Relaxed structures from a DFT study of these cases:
- tetrakis(ethylmethylamido)hafnium adsorbed on 4H-SiC(0001), with one H on each top Si atom
- the reaction Si-H* + Hf(NEtMe)4 → Si-Hf(NEtMe)3* + HNEtMe (Hf(NEtMe)4 = tetrakis(ethylmethylamido)hafnium) on 4H-SiC(0001), with one H on each top Si atom
- the reaction Si-H* + Hf(NEtMe)4 → Si-NEtMe* + HfH(NEtMe)3 (Hf(NEtMe)4 = tetrakis(ethylmethylamido)hafnium) on 4H-SiC(0001), with one H on each top Si atom

They can include metastable forms and reference structures, such as a clean host or a free molecule. Learned potentials proposed many of the starting structures, and made any amorphous part.

A slab (C76H38Si76), relaxed in r2SCAN+rVV10 with the first 57 atoms held:
190
Lattice="13.4033 0 0 -6.7016 11.6076 0 0 0 32.5" pbc="T T F"
H 0 0 6
H 5.291 0.611 6
H 10.582 1.222 6
H 2.469 1.833 6
H 7.76 2.444 6
H -0.353 3.055 6
H 4.938 3.666 6
H 10.229 4.277 6
H 2.116 4.887 6
H 7.407 5.498 6
H -0.705 6.109 6
H 4.585 6.72 6
H -3.527 7.331 6
H 1.764 7.942 6
H 7.054 8.553 6
H -1.058 9.164 6
H 4.233 9.775 6
H -3.88 10.386 6
H 1.411 10.997 6
C 0 0 7.098
C 5.291 0.611 7.098
C 10.582 1.222 7.098
C 2.469 1.833 7.098
C 7.76 2.444 7.098
C -0.353 3.055 7.098
C 4.938 3.666 7.098
C 10.229 4.277 7.098
C 2.116 4.887 7.098
C 7.407 5.498 7.098
C -0.705 6.109 7.098
C 4.585 6.72 7.098
C -3.527 7.331 7.098
C 1.764 7.942 7.098
C 7.054 8.553 7.098
C -1.058 9.164 7.098
C 4.233 9.775 7.098
C -3.88 10.386 7.098
C 1.411 10.997 7.098
Si 3.527 0.407 7.729
Si 8.818 1.018 7.729
Si 0.705 1.629 7.729
Si 5.996 2.24 7.729
Si 11.287 2.851 7.729
Si 3.175 3.462 7.729
Si 8.465 4.073 7.729
Si 0.353 4.684 7.729
Si 5.644 5.295 7.729
Si -2.469 5.906 7.729
Si 2.822 6.517 7.729
Si 8.113 7.128 7.729
Si 0 7.738 7.729
Si 5.291 8.349 7.729
Si -2.822 8.96 7.729
Si 2.469 9.571 7.729
Si -5.644 10.182 7.729
Si -0.353 10.793 7.729
Si 4.938 11.404 7.729
C 3.527 0.408 9.616
C 8.818 1.018 9.617
C 0.705 1.629 9.617
C 5.996 2.24 9.617
C 11.287 2.851 9.617
C 3.175 3.462 9.617
C 8.465 4.073 9.617
C 0.353 4.684 9.616
C 5.644 5.295 9.617
C -2.469 5.906 9.616
C 2.822 6.517 9.617
C 8.113 7.128 9.616
C 0 7.739 9.616
C 5.291 8.35 9.616
C -2.822 8.961 9.617
C 2.469 9.571 9.616
C -5.644 10.182 9.617
C -0.353 10.793 9.617
C 4.938 11.404 9.617
Si 0 0 10.245
Si 5.291 0.611 10.245
Si 10.582 1.222 10.245
Si 2.469 1.833 10.245
Si 7.76 2.444 10.245
Si -0.353 3.055 10.245
Si 4.938 3.666 10.245
Si 10.229 4.277 10.245
Si 2.116 4.888 10.245
Si 7.407 5.499 10.245
Si -0.706 6.109 10.245
Si 4.585 6.72 10.245
Si -3.527 7.331 10.245
Si 1.763 7.942 10.245
Si 7.054 8.553 10.245
Si -1.058 9.164 10.245
Si 4.233 9.775 10.245
Si -3.88 10.386 10.245
Si 1.411 10.997 10.245
C 0 0.001 12.129
C 5.291 0.611 12.129
C 10.582 1.222 12.128
C 2.469 1.833 12.129
C 7.76 2.444 12.128
C -0.353 3.055 12.128
C 4.938 3.666 12.128
C 10.229 4.277 12.129
C 2.116 4.888 12.129
C 7.407 5.499 12.129
C -0.705 6.11 12.128
C 4.585 6.721 12.128
C -3.527 7.331 12.128
C 1.763 7.942 12.129
C 7.054 8.553 12.128
C -1.059 9.164 12.128
C 4.232 9.775 12.128
C -3.88 10.386 12.129
C 1.411 10.997 12.128
Si 1.764 0.204 12.763
Si 7.054 0.815 12.763
Si 12.345 1.426 12.763
Si 4.233 2.037 12.763
Si 9.523 2.648 12.763
Si 1.411 3.259 12.763
Si 6.702 3.87 12.763
Si -1.411 4.48 12.763
Si 3.88 5.091 12.763
Si 9.171 5.702 12.763
Si 1.058 6.313 12.763
Si 6.349 6.924 12.763
Si -1.764 7.535 12.763
Si 3.527 8.146 12.763
Si -4.586 8.757 12.763
Si 0.705 9.368 12.763
Si 5.996 9.979 12.763
Si -2.117 10.59 12.763
Si 3.174 11.201 12.763
C 1.764 0.204 14.655
C 7.054 0.815 14.655
C 12.345 1.426 14.655
C 4.232 2.037 14.655
C 9.523 2.648 14.655
C 1.411 3.259 14.655
C 6.702 3.87 14.655
C -1.411 4.481 14.655
C 3.88 5.092 14.655
C 9.171 5.702 14.655
C 1.058 6.313 14.655
C 6.349 6.925 14.655
C -1.764 7.535 14.655
C 3.527 8.146 14.655
C -4.585 8.757 14.655
C 0.705 9.368 14.655
C 5.996 9.979 14.655
C -2.116 10.59 14.655
C 3.174 11.201 14.655
Si 0 0.001 15.272
Si 5.29 0.611 15.271
Si 10.582 1.222 15.272
Si 2.469 1.833 15.272
Si 7.76 2.444 15.272
Si -0.353 3.055 15.272
Si 4.938 3.666 15.272
Si 10.229 4.277 15.271
Si 2.116 4.888 15.271
Si 7.407 5.499 15.271
Si -0.706 6.11 15.271
Si 4.585 6.721 15.272
Si -3.527 7.331 15.271
Si 1.763 7.943 15.272
Si 7.054 8.554 15.271
Si -1.058 9.164 15.272
Si 4.232 9.775 15.271
Si -3.88 10.386 15.272
Si 1.411 10.997 15.271
H 0 0.001 16.762
H 5.29 0.611 16.762
H 10.582 1.222 16.762
H 2.469 1.834 16.762
H 7.76 2.444 16.762
H -0.353 3.056 16.762
H 4.938 3.666 16.762
H 10.229 4.277 16.762
H 2.116 4.888 16.762
H 7.407 5.499 16.762
H -0.706 6.109 16.762
H 4.585 6.721 16.762
H -3.527 7.331 16.762
H 1.763 7.943 16.762
H 7.054 8.554 16.762
H -1.058 9.164 16.762
H 4.232 9.775 16.762
H -3.88 10.386 16.762
H 1.41 10.997 16.761

A slab (C79H45NSi76), relaxed in r2SCAN+rVV10 with the first 57 atoms held:
201
Lattice="13.4033 0 0 -6.7016 11.6076 0 0 0 32.5" pbc="T T F"
H 0 0 6
H 5.291 0.611 6
H 10.582 1.222 6
H 2.469 1.833 6
H 7.76 2.444 6
H -0.353 3.055 6
H 4.938 3.666 6
H 10.229 4.277 6
H 2.116 4.887 6
H 7.407 5.498 6
H -0.705 6.109 6
H 4.585 6.72 6
H -3.527 7.331 6
H 1.764 7.942 6
H 7.054 8.553 6
H -1.058 9.164 6
H 4.233 9.775 6
H -3.88 10.386 6
H 1.411 10.997 6
C 0 0 7.098
C 5.291 0.611 7.098
C 10.582 1.222 7.098
C 2.469 1.833 7.098
C 7.76 2.444 7.098
C -0.353 3.055 7.098
C 4.938 3.666 7.098
C 10.229 4.277 7.098
C 2.116 4.887 7.098
C 7.407 5.498 7.098
C -0.705 6.109 7.098
C 4.585 6.72 7.098
C -3.527 7.331 7.098
C 1.764 7.942 7.098
C 7.054 8.553 7.098
C -1.058 9.164 7.098
C 4.233 9.775 7.098
C -3.88 10.386 7.098
C 1.411 10.997 7.098
Si 3.527 0.407 7.729
Si 8.818 1.018 7.729
Si 0.705 1.629 7.729
Si 5.996 2.24 7.729
Si 11.287 2.851 7.729
Si 3.175 3.462 7.729
Si 8.465 4.073 7.729
Si 0.353 4.684 7.729
Si 5.644 5.295 7.729
Si -2.469 5.906 7.729
Si 2.822 6.517 7.729
Si 8.113 7.128 7.729
Si 0 7.738 7.729
Si 5.291 8.349 7.729
Si -2.822 8.96 7.729
Si 2.469 9.571 7.729
Si -5.644 10.182 7.729
Si -0.353 10.793 7.729
Si 4.938 11.404 7.729
C 3.527 0.407 9.613
C 8.817 1.016 9.617
C 0.706 1.629 9.612
C 5.995 2.241 9.614
C 11.285 2.85 9.615
C 3.173 3.465 9.618
C 8.464 4.074 9.614
C 0.353 4.684 9.617
C 5.642 5.298 9.618
C -2.466 5.905 9.618
C 2.82 6.518 9.621
C 8.114 7.127 9.613
C 0.002 7.738 9.621
C 5.29 8.35 9.617
C -2.818 8.96 9.617
C 2.468 9.568 9.621
C -5.643 10.181 9.614
C -0.352 10.793 9.617
C 4.937 11.402 9.617
Si 0.001 0.001 10.239
Si 5.289 0.611 10.24
Si 10.58 1.22 10.244
Si 2.469 1.833 10.24
Si 7.76 2.445 10.24
Si -0.354 3.053 10.24
Si 4.938 3.667 10.243
Si 10.228 4.276 10.241
Si 7.406 5.5 10.243
Si -3.526 7.331 10.243
Si 7.056 8.551 10.24
Si -1.054 9.165 10.25
Si -3.879 10.385 10.242
Si 2.114 4.891 10.251
Si -0.701 6.11 10.251
Si 4.583 6.725 10.251
Si 1.763 7.941 10.26
Si 4.23 9.772 10.25
Si 1.41 10.993 10.25
C 0.002 0.002 12.118
C 5.288 0.612 12.12
C 10.58 1.22 12.128
C 2.47 1.831 12.12
C 7.76 2.446 12.12
C -0.355 3.052 12.119
C 4.938 3.667 12.124
C 10.226 4.276 12.122
C 2.113 4.892 12.139
C 7.406 5.5 12.126
C -0.7 6.109 12.139
C 4.581 6.728 12.138
C -3.526 7.33 12.124
C 7.057 8.55 12.12
C -1.051 9.165 12.136
C 4.23 9.771 12.137
C -3.878 10.385 12.123
C 1.41 10.992 12.137
C 1.762 7.939 12.155
Si 7.05 0.819 12.748
Si 6.003 9.978 12.745
Si 1.765 0.202 12.754
Si 12.345 1.424 12.757
Si 4.232 2.038 12.756
Si 9.522 2.646 12.757
Si 1.409 3.253 12.751
Si 6.702 3.871 12.757
Si -1.413 4.476 12.753
Si 3.884 5.093 12.76
Si 9.17 5.702 12.758
Si 1.059 6.314 12.802
Si 6.348 6.926 12.763
Si -1.764 7.537 12.76
Si 3.52 8.148 12.798
Si -4.584 8.756 12.757
Si 0.71 9.364 12.797
Si -2.115 10.59 12.76
Si 3.174 11.2 12.769
C 1.767 0.201 14.644
C 7.044 0.827 14.625
C 4.231 2.038 14.649
C 9.519 2.644 14.649
C 1.408 3.244 14.632
C 6.703 3.872 14.649
C -1.42 4.467 14.636
C 3.889 5.092 14.643
C -1.768 7.539 14.644
C -4.583 8.756 14.648
C 6.015 9.98 14.619
C -2.116 10.591 14.65
C 12.346 1.423 14.651
C 9.17 5.701 14.651
C 1.053 6.3 14.728
C 6.348 6.927 14.655
C 3.512 8.151 14.711
C 0.715 9.36 14.707
C 3.176 11.2 14.667
Si 5.291 0.613 15.259
Si 10.582 1.225 15.27
Si 2.467 1.828 15.259
Si 7.755 2.443 15.259
Si -0.352 3.054 15.256
Si 4.941 3.667 15.264
Si 10.225 4.271 15.262
Si 2.138 4.849 15.26
Si 7.407 5.501 15.267
Si -0.745 6.098 15.266
Si 4.585 6.718 15.287
Si -3.528 7.332 15.265
Si 7.057 8.558 15.259
Si -1.065 9.163 15.281
Si 4.269 9.785 15.259
Si -3.879 10.385 15.263
Si 1.396 11.024 15.261
Si -6.697 11.603 15.256
Si 1.748 7.919 15.408
H 7.749 2.43 16.75
H -0.343 3.07 16.748
H 2.239 4.699 16.732
H -0.91 6.071 16.739
H 7.046 8.575 16.75
H 4.441 9.846 16.73
H 1.336 11.171 16.736
H 6.703 11.588 16.746
H 5.308 0.613 16.75
H 10.585 1.235 16.761
H 2.459 1.832 16.75
H 4.939 3.669 16.755
H 10.232 4.27 16.752
H 7.409 5.497 16.758
H 4.613 6.68 16.777
H -3.527 7.333 16.755
H -1.132 9.16 16.768
H -3.883 10.388 16.754
N 1.694 7.866 17.142
H 2.59 9.748 17.31
H 0.97 5.909 17.486
C 1.253 6.798 18.025
C 2.245 8.951 17.959
H 3.139 8.581 18.484
H 0.341 9.848 18.48
H 0.387 7.106 18.619
H 2.064 6.523 18.712
C 1.274 9.557 18.964
H 1.723 10.451 19.402
H 1.041 8.872 19.779

A molecule (C9H25HfN3), relaxed in r2SCAN+rVV10:
38
C9H25HfN3
H -0.685 -0.694 -2.332
Hf 0.076 -0.028 -0.754
C -3.029 -0.083 1.736
C -2.532 0.289 0.343
N -1.271 1.021 0.316
C -1.317 2.325 0.933
H -2.275 -0.659 2.275
H -3.263 0.805 2.323
H -3.938 -0.684 1.668
H -3.314 0.857 -0.185
H -2.405 -0.637 -0.247
H -0.37 2.844 0.773
H -2.121 2.945 0.509
H -1.481 2.275 2.016
C 0.347 2.506 -2.548
C 1.739 2.211 -2.011
N 1.76 1.035 -1.159
C 3.097 0.756 -0.673
H -0.358 2.714 -1.738
H -0.037 1.664 -3.132
H 0.361 3.38 -3.199
H 2.433 2.071 -2.855
H 2.111 3.086 -1.454
H 3.096 -0.121 -0.025
H 3.499 1.599 -0.093
H 3.797 0.57 -1.5
C -0.561 -3.28 1.76
C 0.388 -2.088 1.677
N 0.636 -1.627 0.325
C 1.497 -2.503 -0.454
H -0.161 -4.149 1.236
H -1.525 -3.031 1.314
H -0.726 -3.568 2.801
H 1.344 -2.349 2.157
H -0.029 -1.253 2.247
H 1.059 -3.491 -0.629
H 2.475 -2.641 0.029
H 1.684 -2.07 -1.448

A slab (C88H70HfN4Si76), relaxed in r2SCAN+rVV10 with the first 57 atoms held:
239
Lattice="13.4033 0 0 -6.7016 11.6076 0 0 0 32.5" pbc="T T F"
H 0 0 6
H 5.291 0.611 6
H 10.582 1.222 6
H 2.469 1.833 6
H 7.76 2.444 6
H -0.353 3.055 6
H 4.938 3.666 6
H 10.229 4.277 6
H 2.116 4.887 6
H 7.407 5.498 6
H -0.705 6.109 6
H 4.585 6.72 6
H -3.527 7.331 6
H 1.764 7.942 6
H 7.054 8.553 6
H -1.058 9.164 6
H 4.233 9.775 6
H -3.88 10.386 6
H 1.411 10.997 6
C 0 0 7.098
C 5.291 0.611 7.098
C 10.582 1.222 7.098
C 2.469 1.833 7.098
C 7.76 2.444 7.098
C -0.353 3.055 7.098
C 4.938 3.666 7.098
C 10.229 4.277 7.098
C 2.116 4.887 7.098
C 7.407 5.498 7.098
C -0.705 6.109 7.098
C 4.585 6.72 7.098
C -3.527 7.331 7.098
C 1.764 7.942 7.098
C 7.054 8.553 7.098
C -1.058 9.164 7.098
C 4.233 9.775 7.098
C -3.88 10.386 7.098
C 1.411 10.997 7.098
Si 3.527 0.407 7.729
Si 8.818 1.018 7.729
Si 0.705 1.629 7.729
Si 5.996 2.24 7.729
Si 11.287 2.851 7.729
Si 3.175 3.462 7.729
Si 8.465 4.073 7.729
Si 0.353 4.684 7.729
Si 5.644 5.295 7.729
Si -2.469 5.906 7.729
Si 2.822 6.517 7.729
Si 8.113 7.128 7.729
Si 0 7.738 7.729
Si 5.291 8.349 7.729
Si -2.822 8.96 7.729
Si 2.469 9.571 7.729
Si -5.644 10.182 7.729
Si -0.353 10.793 7.729
Si 4.938 11.404 7.729
C 3.527 0.407 9.616
C 8.818 1.018 9.616
C 0.705 1.629 9.617
C 5.996 2.24 9.616
C 11.287 2.851 9.617
C 3.174 3.462 9.616
C 8.465 4.073 9.616
C 0.353 4.684 9.617
C 5.643 5.295 9.616
C -2.469 5.906 9.616
C 2.822 6.517 9.617
C 8.112 7.128 9.616
C 0 7.738 9.617
C 5.291 8.349 9.616
C -2.822 8.96 9.616
C 2.469 9.571 9.616
C -5.644 10.182 9.617
C -0.353 10.793 9.616
C 4.938 11.404 9.616
Si 0 0 10.245
Si 5.29 0.611 10.244
Si 10.581 1.222 10.245
Si 2.469 1.833 10.245
Si 7.76 2.444 10.244
Si -0.353 3.055 10.246
Si 4.938 3.666 10.245
Si 10.229 4.277 10.246
Si 2.116 4.887 10.245
Si 7.407 5.499 10.245
Si -0.706 6.109 10.246
Si 4.585 6.721 10.245
Si -3.527 7.331 10.245
Si 1.764 7.942 10.246
Si 7.054 8.553 10.245
Si -1.058 9.164 10.245
Si 4.233 9.775 10.245
Si -3.88 10.386 10.245
Si 1.411 10.997 10.245
C -0.001 0 12.129
C 5.29 0.611 12.127
C 10.581 1.222 12.128
C 2.469 1.833 12.129
C 7.76 2.444 12.127
C -0.353 3.055 12.13
C 4.938 3.666 12.128
C 10.229 4.277 12.129
C 2.116 4.887 12.129
C 7.407 5.499 12.129
C -0.706 6.109 12.129
C 4.585 6.721 12.128
C -3.527 7.332 12.128
C 1.763 7.942 12.129
C 7.054 8.553 12.129
C -1.058 9.164 12.129
C 4.232 9.775 12.129
C -3.88 10.386 12.128
C 1.411 10.997 12.128
Si 1.763 0.204 12.763
Si 7.054 0.816 12.76
Si 12.345 1.426 12.763
Si 4.232 2.037 12.763
Si 9.523 2.647 12.762
Si 1.411 3.258 12.764
Si 6.702 3.87 12.763
Si -1.411 4.481 12.766
Si 3.88 5.091 12.762
Si 9.17 5.703 12.763
Si 1.057 6.313 12.764
Si 6.349 6.924 12.764
Si -1.763 7.535 12.763
Si 3.527 8.146 12.764
Si -4.586 8.756 12.762
Si 0.706 9.368 12.764
Si 5.996 9.978 12.764
Si -2.117 10.59 12.762
Si 3.175 11.201 12.763
C 7.053 0.816 14.65
C 1.763 0.204 14.655
C 12.344 1.425 14.655
C 4.232 2.037 14.655
C 9.522 2.647 14.653
C 1.411 3.258 14.657
C 6.702 3.87 14.656
C -1.412 4.481 14.661
C 3.882 5.092 14.652
C 9.17 5.704 14.654
C 1.057 6.312 14.655
C 6.348 6.924 14.657
C -1.763 7.536 14.655
C 3.526 8.145 14.657
C -4.586 8.756 14.654
C 0.707 9.368 14.657
C 5.995 9.978 14.657
C -2.117 10.591 14.655
C 3.174 11.201 14.655
Si -0.001 0 15.273
Si 5.292 0.612 15.269
Si 10.581 1.222 15.272
Si 2.469 1.833 15.273
Si 7.76 2.443 15.27
Si -0.353 3.054 15.273
Si 4.938 3.667 15.271
Si 10.225 4.276 15.27
Si 2.119 4.888 15.269
Si 7.408 5.499 15.273
Si -0.706 6.111 15.279
Si 4.585 6.72 15.273
Si -3.526 7.332 15.271
Si 1.762 7.939 15.275
Si 7.055 8.553 15.273
Si -1.057 9.165 15.267
Si 4.231 9.775 15.273
Si -3.881 10.385 15.268
Si 1.41 11.001 15.268
H 0 0.001 16.763
H 5.3 0.613 16.76
H 10.579 1.224 16.763
H 2.471 1.831 16.764
H 7.761 2.439 16.761
H -0.353 3.045 16.763
H 4.937 3.668 16.762
H 10.209 4.274 16.759
H 2.135 4.89 16.757
H 7.411 5.499 16.764
H -0.707 6.127 16.771
H 4.582 6.718 16.764
H -3.525 7.335 16.762
H 1.758 7.924 16.765
H 7.058 8.553 16.764
H -1.055 9.169 16.757
H 4.229 9.776 16.765
H -3.888 10.378 16.758
H 1.406 11.019 16.756
H -1.733 4.546 18.419
H 0.624 4.738 18.422
H 1.989 9.509 18.481
H -2.65 11.095 18.602
H -1.774 8.793 18.799
H 0.282 9.746 18.795
H -3.235 6.43 19.107
H -3.464 8.833 19.257
C 1.254 9.636 19.292
H 8.249 0.177 19.358
H 9.447 4.849 19.441
C -1.804 4.852 19.476
C 0.569 4.987 19.491
H 3.179 7.763 19.618
C -2.461 9.165 19.577
C -2.415 10.691 19.589
C -3.142 5.525 19.711
H 1.445 5.602 19.72
N -0.666 5.679 19.814
H -1.424 11.044 19.88
C 1.568 10.931 20.041
H -1.761 3.911 20.054
H 0.666 4.043 20.051
N 1.235 8.444 20.118
H -3.141 11.1 20.293
C 2.568 8.017 20.499
H 2.557 10.901 20.502
H -3.266 5.808 20.759
Hf -0.41 7.433 20.831
N -2.108 8.541 20.84
H 0.832 11.104 20.83
H 2.523 7.131 21.14
H 3.117 8.783 21.065
H -4.087 8.387 21.557
C -3.094 8.735 21.88
H -3.199 9.787 22.179
H -0.476 4.75 22.315
N -0.066 6.768 22.732
H 1.187 9.254 22.714
H -2.814 8.167 22.769
C -0.159 5.381 23.147
H -0.524 9.459 23.112
H 0.807 5.001 23.515
C 0.433 9.08 23.485
C 0.34 7.607 23.846
H -0.884 5.254 23.965
H 1.313 7.267 24.238
H 0.704 9.671 24.361
H -0.376 7.482 24.676
